Simulation summary

According to r²SCAN+rVV10, RuO4 adsorbed on a full inhibitor layer of butyl(dimethylamino)dimethylsilane (bound by SiMe2(nBu)(NMe2) + H* → SiC6H15* + C2H7N; 2.1 per nm²), less one molecule per cell, on amorphous SiO2 with 4.1 OH/nm² (1.45 nm² of surface per supercell) (remark: one patch of a glass that a learned potential made; the slab has a lower form) has a shortest distance from the molecule's Ru to the surface's O of 3.22 Å, a height of the precursor's Ru above the undisturbed layer's top heavy atom of -3.0 Å and a net Bader charge of the adsorbed molecule of -0.03 e.